Calculated properties

Formula & Case & Method & Remark & Result \\
\hline
germanium–barium neutral-atom pair in isolation & for the lowest-energy unrestricted determinant found & scalar-relativistic CCSD(T) & unlike r2SCAN's & net unpaired electron count at an internuclear distance of 0.45 Å 2; net unpaired electron count at an internuclear distance of 2.4 Å 0.00; net unpaired electron count at an internuclear distance of 2.6 Å 4 \\
hydrogen–lithium neutral-atom pair in isolation & for the lowest-energy unrestricted determinant found & scalar-relativistic r2SCAN & - & net unpaired electron count at an internuclear distance of 0.05 Å 0.00; net unpaired electron count at an internuclear distance of 0.07 Å 0.00; net unpaired electron count at an internuclear distance of 0.1 Å 0.00; net unpaired electron count at an internuclear distance of 0.5 Å 0.00; net unpaired electron count at an internuclear distance of 0.6 Å 0.00; net unpaired electron count at an internuclear distance of 0.7 Å 0.00 \\
fluorine–rhodium neutral-atom pair in isolation & for the lowest-energy unrestricted determinant found & scalar-relativistic r2SCAN & - & net unpaired electron count at an internuclear distance of 1.1 Å 2; net unpaired electron count at an internuclear distance of 1.2 Å 2; net unpaired electron count at an internuclear distance of 1.3 Å 2; net unpaired electron count at an internuclear distance of 1.4 Å 2; net unpaired electron count at an internuclear distance of 1.5 Å 2; net unpaired electron count at an internuclear distance of 1.6 Å 2 \\
an isolated pair of neutral Sc and W atoms & lowest electronic state found, spin-unrestricted & scalar-relativistic PBE0 & unlike r2SCAN's & net unpaired electron count at an internuclear distance of 1.6 Å 3 \\
Cl–Cl pair (neutral atoms, isolated) & for the lowest-energy unrestricted determinant found & scalar-relativistic Hartree-Fock & unlike r2SCAN's & net unpaired electron count at an internuclear distance of 0.3 Å 0.00 \\
silicon–gallium neutral-atom pair in isolation & for the lowest-energy unrestricted determinant found & scalar-relativistic Hartree-Fock & unlike r2SCAN's & net unpaired electron count at an internuclear distance of 1.8 Å 3 \\
titanium–bromine neutral-atom pair in isolation & for the lowest-energy unrestricted determinant found & scalar-relativistic PBE0 & unlike r2SCAN's & net unpaired electron count at an internuclear distance of 1.2 Å 3 \\
a free neutral K atom & lowest spin-unrestricted state found & scalar-relativistic r2SCAN & - & net number of unpaired spins 1; highest occupied orbital energy -2.59 eV \\
an isolated pair of neutral H and Mn atoms & lowest electronic state found, spin-unrestricted & scalar-relativistic r2SCAN & - & net unpaired electron count at an internuclear distance of 0.25 Å 4; net unpaired electron count at an internuclear distance of 0.3 Å 4; net unpaired electron count at an internuclear distance of 0.35 Å 4; net unpaired electron count at an internuclear distance of 0.4 Å 4; net unpaired electron count at an internuclear distance of 0.45 Å 4; net unpaired electron count at an internuclear distance of 0.5 Å 4 \\
an isolated pair of neutral Ti and Rb atoms & lowest electronic state found, spin-unrestricted & scalar-relativistic Hartree-Fock & unlike r2SCAN's & net unpaired electron count at an internuclear distance of 0.25 Å 3; net unpaired electron count at an internuclear distance of 0.35 Å 3; net unpaired electron count at an internuclear distance of 0.6 Å 3; net unpaired electron count at an internuclear distance of 1 Å 5; net unpaired electron count at an internuclear distance of 1.2 Å 5 \\
lanthanum–tungsten neutral-atom pair in isolation & for the lowest-energy unrestricted determinant found & scalar-relativistic LDA & unlike r2SCAN's & net unpaired electron count at an internuclear distance of 2 Å 3 \\
silicon–scandium neutral-atom pair in isolation & for the lowest-energy unrestricted determinant found & scalar-relativistic r2SCAN & - & net unpaired electron count at an internuclear distance of 0.15 Å 3; net unpaired electron count at an internuclear distance of 0.2 Å 3; net unpaired electron count at an internuclear distance of 0.25 Å 3; net unpaired electron count at an internuclear distance of 0.3 Å 3; net unpaired electron count at an internuclear distance of 0.35 Å 1; net unpaired electron count at an internuclear distance of 0.4 Å 1 \\
an isolated pair of neutral Fe and Kr atoms & lowest electronic state found, spin-unrestricted & scalar-relativistic CCSD(T) & unlike r2SCAN's & net unpaired electron count at an internuclear distance of 0.4 Å 2 \\
phosphorus–manganese neutral-atom pair in isolation & for the lowest-energy unrestricted determinant found & scalar-relativistic r2SCAN & - & net unpaired electron count at an internuclear distance of 0.5 Å 2; net unpaired electron count at an internuclear distance of 0.6 Å 2; net unpaired electron count at an internuclear distance of 0.7 Å 2; net unpaired electron count at an internuclear distance of 0.8 Å 2; net unpaired electron count at an internuclear distance of 0.9 Å 0.00; net unpaired electron count at an internuclear distance of 1 Å 0.00 \\
an isolated pair of neutral Nb and I atoms & lowest electronic state found, spin-unrestricted & scalar-relativistic LDA & unlike r2SCAN's & net unpaired electron count at an internuclear distance of 0.6 Å 2; net unpaired electron count at an internuclear distance of 1.1 Å 0.00; net unpaired electron count at an internuclear distance of 1.5 Å 2; net unpaired electron count at an internuclear distance of 1.6 Å 2; net unpaired electron count at an internuclear distance of 1.8 Å 2 \\
krypton–ruthenium neutral-atom pair in isolation & for the lowest-energy unrestricted determinant found & scalar-relativistic r2SCAN & spin-contaminated, so the true ground state's may differ & net unpaired electron count at an internuclear distance of 0.3 Å 0.00 \\
scandium–antimony neutral-atom pair in isolation & for the lowest-energy unrestricted determinant found & scalar-relativistic r2SCAN & - & net unpaired electron count at an internuclear distance of 1.2 Å 2; net unpaired electron count at an internuclear distance of 1.3 Å 2; net unpaired electron count at an internuclear distance of 1.4 Å 2; net unpaired electron count at an internuclear distance of 1.5 Å 2; net unpaired electron count at an internuclear distance of 2 Å 0.00; net unpaired electron count at an internuclear distance of 2.2 Å 0.00 \\
calcium–technetium neutral-atom pair in isolation & for the lowest-energy unrestricted determinant found & scalar-relativistic r2SCAN & spin-contaminated, so the true ground state's may differ & net unpaired electron count at an internuclear distance of 2 Å 3; net unpaired electron count at an internuclear distance of 2.2 Å 3 \\
palladium–xenon neutral-atom pair in isolation & for the lowest-energy unrestricted determinant found & scalar-relativistic MP2 & less sure, as one determinant describes the pair poorly; unlike r2SCAN's & net unpaired electron count at an internuclear distance of 0.9 Å 2 \\
iodine–tantalum neutral-atom pair in isolation & for the lowest-energy unrestricted determinant found & scalar-relativistic Hartree-Fock & unlike r2SCAN's & net unpaired electron count at an internuclear distance of 2 Å 4 \\
helium–tungsten neutral-atom pair in isolation & for the lowest-energy unrestricted determinant found & scalar-relativistic r2SCAN & - & net unpaired electron count at an internuclear distance of 0.35 Å 4; net unpaired electron count at an internuclear distance of 0.4 Å 4; net unpaired electron count at an internuclear distance of 0.45 Å 4; net unpaired electron count at an internuclear distance of 0.5 Å 4; net unpaired electron count at an internuclear distance of 0.7 Å 2; net unpaired electron count at an internuclear distance of 1 Å 4 \\
carbon–silicon neutral-atom pair in isolation & for the lowest-energy unrestricted determinant found & scalar-relativistic r2SCAN & - & net unpaired electron count at an internuclear distance of 1.5 Å 2 \\
rhodium–palladium neutral-atom pair in isolation & for the lowest-energy unrestricted determinant found & scalar-relativistic CCSD(T) & unlike r2SCAN's & net unpaired electron count at an internuclear distance of 0.7 Å 3; net unpaired electron count at an internuclear distance of 0.8 Å 3; net unpaired electron count at an internuclear distance of 1.6 Å 1 \\
an isolated pair of neutral Ti and Mo atoms & lowest electronic state found, spin-unrestricted & scalar-relativistic ωB97M-V & unlike r2SCAN's & net unpaired electron count at an internuclear distance of 0.45 Å 0.00 \\